DFT results

We ran DFT (PBEsol) on cubic Y6InBiO2 [Fm-3m] (+1% uniaxial strain along [110], other dimensions held) and found that its minimum optical phonon frequency ω_min at the Γ point (imaginary modes negative) is 65.12 cm⁻¹.
When tetragonal Li2CdI4 [P-42m] is calculated with DFT (r2SCAN), the minimum optical phonon frequency ω_min at the Γ point (imaginary modes negative) is 39.81 cm⁻¹.